Computed values

With HSE06 on r²SCAN geometries, we obtain for an H on metal at interstitial H (charge -1) in amorphous In-Zn mixed oxide with a molar In-to-Zn ratio of 1:3 (remark: such values missed their lab check, which had only other elements; a learned potential made the glass; some sites may ionize in a larger cell; some sites aren't minima in HSE06; some sites include a lasting rearrangement of the glass; most sites probably have a lower form) an average of abs(C_Q) for hydrogen-2 over the 15 sites where it is bound to 2 Zn of 0.057 MHz and an average of abs(C_Q) for hydrogen-2 over the 3 sites where it is bound to 3 Zn of 0.061 MHz.
Calculations on a hydroxyl's H at interstitial H (charge +1) in amorphous In-Ga-Zn oxide (In:Ga:Zn = 4:2:3) with HSE06 on r²SCAN geometries (remark: such values missed their lab check, which had only other elements; a learned potential made the glass; some sites aren't minima in HSE06; some sites include a lasting rearrangement of the glass) yield an avg. absolute ²H QCC (C_Q, 24 sites) of 0.230 MHz, a smallest absolute ²H quadrupole coupling constant C_Q among 24 sites of 0.135 MHz, a ²H C_Q magnitude (max. of 24 sites) of 0.301 MHz, a variability (1 SD) in the magnitude of the ²H QCC (C_Q) across 24 sites of 0.049 MHz and a mean absolute value of C_Q(H-2) over the 4 sites where its O neighbour is bonded to 3 In of 0.256 MHz.
With HSE06 on r²SCAN geometries, we obtain for a hydroxyl's H at an O vacancy holding two H (charge +2) in amorphous In-Zn mixed oxide with a molar In-to-Zn ratio of 5:1 (remark: such values missed their lab check, which had only other elements; a learned potential made the glass; some sites include a lasting rearrangement of the glass) an avg. absolute ²H QCC (C_Q, 7 sites) of 0.243 MHz, a smallest absolute ²H quadrupole coupling constant C_Q among 7 sites of 0.153 MHz, a ²H C_Q magnitude (max. of 7 sites) of 0.300 MHz and a variability (1 SD) in the magnitude of the ²H QCC (C_Q) across 7 sites of 0.055 MHz.
With HSE06 on r²SCAN geometries, we obtain for an H on metal at an O vacancy holding one H (charge -1; with two electrons trapped on metals) in amorphous oxide with a metal composition of In:Ga:Zn = 5:1:3 (remark: such values missed their lab check, which had only other elements; a learned potential made the glass; most sites may ionize in a larger cell; most sites are probably less stable than at charge +1) an avg. absolute ²H QCC (C_Q, 18 sites) of 0.058 MHz, a smallest absolute ²H quadrupole coupling constant C_Q among 18 sites of 0.036 MHz, a ²H C_Q magnitude (max. of 18 sites) of 0.089 MHz, a variability (1 SD) in the magnitude of the ²H QCC (C_Q) across 18 sites of 0.016 MHz, a mean magnitude of the nuclear quadrupole coupling constant C_Q of ²H over the 7 sites bonded to 1 In and 1 Zn of 0.048 MHz and an average of abs(C_Q) for hydrogen-2 over the 4 sites where it is bound to 2 Zn of 0.070 MHz.
Calculations on an H on metal at an O vacancy holding one H (charge -1; with two electrons trapped on metals) in amorphous Ga-Zn oxide (Ga:Zn = 5:1) with LAK on r²SCAN geometries (remark: such values missed their lab check, which had only other elements; a learned potential made the glass; some sites include a lasting rearrangement of the glass) yield an avg. absolute ²H QCC (C_Q, 27 sites) of 0.079 MHz, a smallest absolute ²H quadrupole coupling constant C_Q among 27 sites of 0.039 MHz, a ²H C_Q magnitude (max. of 27 sites) of 0.113 MHz, a variability (1 SD) in the magnitude of the ²H QCC (C_Q) across 27 sites of 0.019 MHz, an average of abs(C_Q) for hydrogen-2 over the 8 sites where it is bound to 1 Ga of 0.077 MHz and an average of abs(C_Q) for hydrogen-2 over the 10 sites where it is bound to 2 Ga of 0.088 MHz.
With LAK on r²SCAN geometries, we obtain for an H on metal at an O vacancy holding two H (charge 0) in amorphous oxide with a metal composition of In:Ga:Zn = 1:3:6 (remark: such values missed their lab check, which had only other elements; a learned potential made the glass; some sites include a lasting rearrangement of the glass) an avg. absolute ²H QCC (C_Q, 16 sites) of 0.064 MHz, a smallest absolute ²H quadrupole coupling constant C_Q among 16 sites of 0.033 MHz, a ²H C_Q magnitude (max. of 16 sites) of 0.088 MHz, a variability (1 SD) in the magnitude of the ²H QCC (C_Q) across 16 sites of 0.017 MHz, a mean magnitude of the nuclear quadrupole coupling constant C_Q of ²H over the 3 sites bonded to 1 Ga and 1 Zn of 0.073 MHz and a mean magnitude of the nuclear quadrupole coupling constant C_Q of ²H over the 3 sites bonded to 1 In and 1 Zn of 0.044 MHz.
With r2SCAN, we obtain for a hydroxyl's H at an O vacancy holding two H (charge +2) in amorphous InGaZnO4 cooled from the melt at 3 K/ps (remark: such values missed their lab check, which had only other elements; a learned potential made the glass; some sites include a lasting rearrangement of the glass) an avg. absolute ²H QCC (C_Q, 8 sites) of 0.238 MHz, a smallest absolute ²H quadrupole coupling constant C_Q among 8 sites of 0.147 MHz, a ²H C_Q magnitude (max. of 8 sites) of 0.295 MHz and a variability (1 SD) in the magnitude of the ²H QCC (C_Q) across 8 sites of 0.048 MHz.
With LAK on r²SCAN geometries, we obtain for an H on metal at interstitial H (charge -1) in amorphous In-Ga-Zn oxide (In:Ga:Zn = 3:1:2) (remark: such values missed their lab check, which had only other elements; a learned potential made the glass; some sites aren't minima in HSE06; some sites include a lasting rearrangement of the glass; most sites probably have a lower form) a mean magnitude of the nuclear quadrupole coupling constant C_Q of ²H over the 10 sites bonded to 1 In and 1 Zn of 0.053 MHz and an average of abs(C_Q) for hydrogen-2 over the 3 sites where it is bound to 2 Zn of 0.066 MHz.
Calculations on a hydroxyl's H at two interstitial H from a split H2 (charge 0) in amorphous In-Zn oxide (In:Zn = 2:1) with r2SCAN (remark: such values missed their lab check, which had only other elements; a learned potential made the glass) yield an avg. absolute ²H QCC (C_Q, 4 sites) of 0.215 MHz, a smallest absolute ²H quadrupole coupling constant C_Q among 4 sites of 0.173 MHz, a ²H C_Q magnitude (max. of 4 sites) of 0.270 MHz and a variability (1 SD) in the magnitude of the ²H QCC (C_Q) across 4 sites of 0.041 MHz.
With HSE06 on r²SCAN geometries, we obtain for an H on metal at interstitial H (charge -1) in amorphous oxide with a metal composition of In:Ga:Zn = 4:1:1 (remark: such values missed their lab check, which had only other elements; a learned potential made the glass; some sites aren't minima in HSE06; some sites include a lasting rearrangement of the glass; most sites probably have a lower form) a mean magnitude of the nuclear quadrupole coupling constant C_Q of ²H over the 10 sites bonded to 1 In and 1 Zn of 0.061 MHz.
Calculations on a hydroxyl's H at an O vacancy holding two H (charge +2) in amorphous In-Zn mixed oxide with a molar In-to-Zn ratio of 1:5 with r2SCAN (remark: such values missed their lab check, which had only other elements; a learned potential made the glass; some sites include a lasting rearrangement of the glass) yield an avg. absolute ²H QCC (C_Q, 6 sites) of 0.200 MHz, a smallest absolute ²H quadrupole coupling constant C_Q among 6 sites of 0.139 MHz, a ²H C_Q magnitude (max. of 6 sites) of 0.279 MHz and a variability (1 SD) in the magnitude of the ²H QCC (C_Q) across 6 sites of 0.054 MHz.